Simulation summary

(010) Y2Mg3Ag2 surface [C2/m, No. 12], terminated by Y2Mg3Ag2 over Y2Mg3Ag2 by r2SCAN -> vacuum work function 3.58 eV
silver subfluoride (Ag2F) [P-3m1, No. 164], dilute La_Ag defect by r2SCAN (remark: with a chemical potential of -0.2 eV for the replaced atom) -> enthalpy of solution from the pure element -4.47 eV
ZnIn2Te3Se [P1, No. 1], Fe_Zn defect, in the growth limit that most favours this defect by r2SCAN+rVV10 with HSE06 band edges (remark: further charges may be stable) -> defect formation energy with EF halfway between the VBM and CBM 0.28 eV
RbPaS3 [Pm-3m, No. 221], Ni_Pa defect by r2SCAN+rVV10 with HSE06 band edges -> ZPL (e⁻ capture at q = -2) 1.96 eV, structural relaxation energy after a defect of charge -2 captures an electron 0.29 eV, emission peak energy for radiative electron capture in charge state -2 1.67 eV, free-to-bound emission linewidth at room temperature (electron capture in charge state -2) 0.29 eV
(021) ZrSb surface [Cmcm, No. 63], terminated by Sb over Sb by r2SCAN -> vacuum work function 4.77 eV
(101) BaIr2P2 surface [I4/mmm, No. 139], terminated by P over Ir by r2SCAN -> direction-averaged surface stress (tensile positive) -0.2 N/m
Zn2OS [I-42d], self-trapped electron by r2SCAN (remark: no self-trapped carrier was found) -> polaron binding energy 0.00 eV
Ba2CaMgAl2F14 [C2/c], (310) surface, ending in half a plane of F over 3 F, half a plane of F and 2 F by r2SCAN -> filled surface-state position with respect to the VB maximum 0.67 eV, depth of empty surface states below the conduction band minimum 0.28 eV, direction-averaged surface stress (tensile positive) 1.2 N/m
(110) Cu3PSe2S2 surface [Pmn21, No. 31], terminated by Cu over Se, from the bulk band edges by r2SCAN -> CBM depth below vacuum 3.97 eV
(100) ZrNbO4 surface [C2/m, No. 12], terminated by O over Nb, O and O by r2SCAN -> vacuum work function 3.77 eV
ordered AgGa0.5Al0.5Te2 [I-4, No. 82], N_Te defect by r2SCAN+rVV10 with HSE06 band edges -> acceptor ionization energy (0/1−) 0.05 eV, (0/1−) CTL below the CBM 1.59 eV
ordered PbZr0.5Ti0.5O3 [P4mm, No. 99], F_O defect, 1b site (0.5, 0.5, 0.85) by HSE06 (remark: further charges may be stable) -> (1+/0) CTL above the VBM 2.91 eV, donor ionization energy (1+/0) 0.56 eV
(111) antifluorite Be2C surface, terminated by Be over C, from the bulk band edges by HSE06 -> E_vac − E_VBM 3.68 eV
Cr0.75Mn0.25As [P63/mmc, No. 194], disordered solid solution by r2SCAN -> mean abs. μ_spin in Cr spheres 3.10 Bohr magnetons, mean abs. μ_spin in Mn spheres 3.78 Bohr magnetons, mean abs. μ_spin in As spheres 0.21 Bohr magnetons
NdMoO4Br [P-1, No. 2], Br_O defect, Wyckoff site 2i, x = 0.19, y = 0.43, z = 0.7 by r2SCAN with HSE06 band edges -> ZPL position for hole capture by a center of charge 0 1.65 eV, relaxation energy E_rel (hole capture, initial charge 0) 0.88 eV, mean phonon energy of the q → q + 1 hole-capture transition with q = 0 66 meV, classical nonradiative hole-trapping barrier (defect charge 0 before capture) 0.17 eV, PL band maximum ħω_max for radiative capture of a VBM hole in charge state 0 0.78 eV, emission linewidth at room temperature for hole capture by the 0 charge state 0.61 eV
Al3O3N [R-3m, No. 166], H_i defect, in the growth limit that most favours this defect by r2SCAN with HSE06 band edges -> defect formation energy with EF halfway between the VBM and CBM 1.84 eV
monoclinic HfO2 [P21/c, No. 14], Ti_Hf-S_O associate by HSE06 -> metastable (1+/0) CTL above the VBM 1.41 eV, metastable donor ionization energy (1+/0) 4.28 eV
Cu2MgTiS4 [I-42m], Pr on Cu's site by r2SCAN with HSE06 band edges (remark: further charges may be stable) -> ZPL position for hole capture by a center of charge +1 1.35 eV, relaxation energy E_rel (hole capture, initial charge +1) 0.11 eV, PL band maximum ħω_max for radiative capture of a VBM hole in charge state +1 1.25 eV, emission linewidth at room temperature for hole capture by the +1 charge state 0.18 eV
wurtz-kesterite Li2ZnSnSe4, Sn_Zn defect by r2SCAN with HSE06 band edges -> emission linewidth at room temperature for hole capture by the 0 charge state 0.40 eV
wurtzite ZnTe [P63mc], Te on Zn's site by r2SCAN+rVV10 with HSE06 band edges -> (2+/1+) CTL above the VBM 0.07 eV, (2+/1+) CTL below the CBM 2.27 eV, (1+/0) CTL above the VBM 0.46 eV, donor ionization energy (1+/0) 1.88 eV, acceptor ionization energy (0/1−) 1.45 eV, (0/1−) CTL below the CBM 0.89 eV
(101) PrZnSbO surface [P4/nmm, No. 129], terminated by Pr over ZnO by r2SCAN -> γ_surf 0.73 J m-2
anosovite-type Ta3N5, Cr_Ta defect, Wyckoff site 8f, x = 0, y = 0.13, z = 0.56 by HSE06 -> (1+/0) CTL above the VBM 0.38 eV, donor ionization energy (1+/0) 1.85 eV, acceptor ionization energy (0/1−) 0.70 eV, (0/1−) CTL below the CBM 1.53 eV, (1−/2−) CTL above the VBM 1.02 eV, (1−/2−) CTL below the CBM 1.22 eV
Pd5TlAs [P4/mmm], (001) surface, ending in PdTl over 2 Pd by r2SCAN -> vacuum work function 4.13 eV
LaPS [Pnma], Cl on S's site, site 4c at 0.01 0.25 0.31, in the growth that favours it most by r2SCAN with HSE06 band edges (remark: further charges may be stable) -> defect formation energy of the +1 charge state for EF at the valence band edge -0.72 eV
wolframite-type MgWO4 [P2/c, No. 13], O_i defect by r2SCAN with HSE06 band edges -> (2+/1+) CTL above the VBM 0.84 eV, (2+/1+) CTL below the CBM 4.00 eV, (1+/0) CTL above the VBM 1.47 eV, donor ionization energy (1+/0) 3.37 eV, (0/2−) CTL above the VBM 3.40 eV, (0/2−) CTL below the CBM 1.45 eV
ceria (CeO2) [Fm-3m, No. 225], Zn_i defect by r2SCAN with HSE06 band edges (remark: further charges may be stable) -> unpaired-spin count for q = +2 0.00, unpaired-spin count for q = +1 1
Na2HgO2 [I4/mmm, No. 139], electron trapped by its own lattice distortion by r2SCAN (remark: no self-trapped carrier was found) -> polaron binding energy 0.00 eV
(10-1) KAl2Br7 surface [P21/c, No. 14], terminated by a half layer of Br over Br, a half layer of Br and AlBr by r2SCAN+rVV10 -> change in distance of the outermost Br atoms from the slab midplane on relaxation -0.05 Å
Nb5Ge0.75Ga2.25 [I4/mcm, No. 140], disordered solid solution by r2SCAN -> mixing enthalpy -5.1 meV/atom, alloy interaction parameter -0.072 eV per shared site, ρ_calc 8.36 g/cc, excess volume relative to Vegard's law 0.0 %
(11-1) YAgW2O8 surface [C2/m, No. 12], terminated by Ag over a half layer of O, a half layer of O and O, from the bulk band edges by r2SCAN -> CBM depth below vacuum 2.87 eV
Ga2TeS2 [Cc], Te on Ga's site, site 4a at 0 0.07 0 by r2SCAN+rVV10 with HSE06 band edges -> (1+/0) CTL above the VBM 1.17 eV, donor ionization energy (1+/0) 1.35 eV, acceptor ionization energy (0/1−) 1.28 eV, (0/1−) CTL below the CBM 1.25 eV, (1−/2−) CTL above the VBM 2.02 eV, (1−/2−) CTL below the CBM 0.51 eV
GaP, S_P defect, in the growth limit that most favours this defect by r2SCAN with HSE06 band edges -> defect formation energy of the +1 charge state for EF at the valence band edge -0.58 eV, defect formation energy of the 0 charge state for EF at the valence band edge 1.68 eV, defect formation energy of the -1 charge state for EF at the valence band edge 4.26 eV